Computed values

PBEsol on r2SCAN geometries run on IrO2 [P42/mnm], Os migration by the vacancy mechanism, on Ir's site, paired with a vacancy of Ir (remark: not checked against measurements) finished: solute–vacancy binding energy (positive = attractive) = 0.47 eV